Computed values

rev-vdW-DF2 run on TaCoTe5 (#63) (remark: doubtful) finished: density of states within about 0.4 eV of the Fermi level = 0.578 states/eV per atom